Computed values

With rev-vdW-DF2, we obtain for Cl/CoSi(100) (Co/Si termination, O precoverage 10.2 nm⁻²) (in-plane cell area 1.17 nm²) (remark: the surface itself rearranges; the layer rearranges into a lower form than its reference; the layer has a lower arrangement that the search missed; may include a further rebuilding of the surface) a closest Cl(ads)–Si(surf) contact of 2.06 Å. Calculations on atomic Cl adsorbed on Si-terminated C54-TiSi2(111) with rev-vdW-DF2 yield a closest Cl(ads)–Si(surf) contact of 2.21 Å and a closest Cl(ads)–Ti(surf) contact of 2.71 Å. With r²SCAN+rVV10, we obtain for atomic Cl on Br/Si(100)-(2×1) with a single Br bonded to every dimer atom (0.85/nm² coverage) a shortest bond length between an Cl atom of the adsorbate and an Si atom of the surface of 2.14 Å. With rev-vdW-DF2, we obtain for an adsorbed Cl atom on the Si-terminated CoSi$_{2}$(111) surface precovered with 5.4 SiCl/nm² (in-plane cell area 1.12 nm²) a closest Cl(ads)–Si(surf) contact of 2.19 Å and a closest Cl(ads)–Co(surf) contact of 2.44 Å. With rev-vdW-DF2, we obtain for atomic chlorine adsorbed on iridium (111) with silicon preadsorbed at 16.5 atoms/nm² (in-plane cell area 1.03 nm²) (remark: the layer has a lower arrangement that the search missed; the layer is metastable) a closest Cl(ads)–Si(surf) contact of 2.07 Å. With rev-vdW-DF2, we obtain for a single Cl atom bound to the Ni/Si-terminated NiSi(111) slab already carrying 13.0 extra Si adatoms per nm² (in-plane cell area 1.16 nm²) a closest Cl(ads)–Si(surf) contact of 2.12 Å. With rev-vdW-DF2, we obtain for atomic Cl adsorbed on Si-terminated Mo3Si(110) a closest Cl(ads)–Si(surf) contact of 2.25 Å and a closest Cl(ads)–Mo(surf) contact of 2.68 Å. Calculations on SiHCl$_{3}$ adsorbed on the silicon-terminated (112) face of tetragonal MoSi$_{2}$ already covered with 12.1 oxygen atoms per square nanometer (in-plane cell area 1.24 nm²) with rev-vdW-DF2 (remark: the surface itself rearranges; the layer has a lower arrangement that the search missed; may include a further rebuilding of the surface) yield a closest Cl(ads)–Si(surf) contact of 2.69 Å, a d$_{max}$(Cl-Si) within the adsorbate of 2.10 Å and a length of the Si–H bond in the adsorbed state of 1.47 Å. Calculations on atomic Cl adsorbed on Si-terminated IrSi(011) (axes b < a < c) with rev-vdW-DF2 yield a closest Cl(ads)–Si(surf) contact of 2.09 Å.